DFT results

| Crystal | Space group | Case | Method | Calculated band gap [eV] |
|---|---|---|---|---|
| V$_3$Co$_2$ | C2/c | - | HSEsol | 0.00 |
| HoY$_2$O$_4$I | P4/mmm | same cell size and shape as HoBi$_2$O$_4$I | mBEEF | 2.00 |
| GaB$_5$P$_6$ | P3m1 | (10$\bar{1}$0) in-plane biaxial strain of +3% | HSE06 | 0.00 |
| FePdS2 | P-6m2 | at 4 GPa | HISS | 0.00 |
| Rn | Fm$\bar{3}$m | - | HSE12 | 6.26 |
| BaScSiF | P4/nmm | - | r2SCAN | 0.89 |
| MnAgIn$_2$Te$_4$ | I$\bar{4}$2m | (001) in-plane biaxial strain of -3% | HSEsol | 0.00 |
| YAuOS | Cmme | (001) in-plane biaxial strain of +1% | GLLB-SC | 1.84 |